Calculations on one Mo atom adsorbed on two Co monolayers grown pseudomorphically on Rh(111) with DFT (PBEsol) (remark: functionals disagree on its spin; the added element's arrangement is assumed) yield a distance to the closest Co atom at the transition state for the easiest surface hop of 2.13 Å, a transition-state height above the clean surface's topmost atom, for the lowest-barrier hop of 0.97 Å, an atoms-in-molecules (AIM) charge at the saddle point of the minimum-barrier hop of 0.40 e and an abs(μ_spin) on the adatom (Hirshfeld, easiest-hop saddle) of 0.85 μ_B.